Simulation summary

bare θ-TaN(0001), ending in Ta, Cl atom (in Cl2Mo; bonded to Mo) of reacted MoCl5 (split into Cl2Mo (on Ta) and 3 × Cl (on Ta)), coverage 1.12 per nm² / r2SCAN ΔSCF on r2SCAN+rVV10 geometries (remark: its lab check passed, but had no case like this; the surface is metastable, as it has a lower form; other products may be lower) / Cl 2p3/2 BE (vs. E$_{F}$, one-point calibration to experiment): 197.85 eV
Ru(0001), with a quarter layer of O in hcp hollows (2×2), Cl atom (bonded to W, and to Ru of the surface) of intact adsorbed WOCl4, coverage 0.99 per nm² / RPBE ΔSCF on r2SCAN+rVV10 geometries (remark: its lab check passed, but had no case like this; at best metastable, as a reacted form is lower) / Cl 2p3/2 BE (vs. E$_{F}$, one-point calibration to experiment): 198.16 eV
bare monoclinic-phase HfO$_{2}$ (001) substrate, Cl atom (bonded to Si; Cl-Si 2.16 Å) of intact adsorbed Si2Cl6, θ = 0.95 nm⁻² / HSE06 ΔSCF on r2SCAN+rVV10 geometries (remark: its lab check passed, but had no case like this; the surface is metastable, as it has a lower form; at best metastable, as a reacted form is lower) / Cl 2p3/2 core-level binding energy (CLBE, from the surface's pre-adsorption vacuum level, aligned to one measured peak): 203.47 eV
hydroxylated wurtzite ZnO(0001), with 5.6 bridging OH per nm², Cl atom (bonded to Si; accepting an H bond from O) of intact adsorbed SiH2Cl2, coverage 0.92 per nm² / PBEsol ΔSCF on r2SCAN+rVV10 geometries (remark: its lab check passed, but had no case like this; the slab has an unscreened polarization field; the slab's own field lowers the top's lines by roughly 0.2 eV against the substrate's; at best metastable, as a reacted form is lower; a bond of the surface opens) / Cl 2p3/2 core-level binding energy (CLBE, from the surface's pre-adsorption vacuum level, aligned to one measured peak): 201.56 eV